Arsenic at the sulfur position ($\mathrm{As_{S}}$) in RbEuS$_{2}$ (space group No. 166) (substituted fraction x = 1/14) was studied in HSE06 (remark: doubtful: the run may have ended in a false, metastable or unconverged electronic or spin state), where its substitutional energy equals 3.4 eV.
Within PBEsol, the (010) face of Mg$_{3}$Zn$_{3}$Ga$_{2}$ (space group No. 63) (10.2 Å thick) (remark: doubtful) is found to have a work function Φ of 3.8 eV.
Ba2ThAg2Se5 (space group C2/m) was studied in HISS, where its calculated band-gap energy equals 2.0 eV.
Within LDA, tungsten at the aluminum position ($\mathrm{W_{Al}}$) in rhombohedral perovskite LAO (substituted fraction x = 1/8) (remark: doubtful: it includes the strain energy of another functional's geometry) is found to have a substitutional energy of 6.5 eV.
Within PET-MAD-S 1.6 (machine-learned potential), HfNbWC3 (space group P3m1) is found to have a ΔH$_{f}$ of -0.6 eV/atom.
Ca$_{2}$Ni$_{2}$Ge (space group No. 15) was studied in SevenNet-l3i5 (machine-learned potential) (remark: without LO-TO splitting), where its highest-frequency Γ mode without LO–TO splitting equals 236 cm-1.
Mercury at the aluminum position ($\mathrm{Hg_{Al}}$) in cubic titanium trialuminide (substituted fraction x = 1/24) was studied in HSE06, where its substitutional energy equals 0.4 eV.
The (110) face of Ag$_{5}$Al$_{2}$ (space group No. 139) (8.7 Å thick) was studied in HSE06 (remark: doubtful: it includes the strain energy of another functional's geometry), where its surface formation energy equals 0.9 J m⁻².
Within LDA, a neutral palladium-site vacancy ($\mathrm{V_{Pd}}$) in CaPdIn$_{4}$ (space group No. 11) (vs. pure elements, 24 atoms/cell) (remark: doubtful: it includes the strain energy of another functional's geometry) is found to have a defect formation enthalpy ΔH$_{f}$ of 1.7 eV.
Fe$_{3}$RuAl$_{12}$ (space group No. 38) was studied in SevenNet-0 (machine-learned potential), where its V/N equals 16 Å³/atom.
Within HSE06, the (001) face of Pd$_{2}$AsTe (space group No. 14) (8.6 Å thick) is found to have a calculated band-gap energy of 0.0 eV.
A (11$\bar{2}$0) slab of BaYZn$_{2}$Ge$_{2}$ (~8 Å thick, indexed on the ordered crystal's axes, outermost Zn replaced by Li) was studied in r2SCAN, where its work function Φ equals 2.7 eV.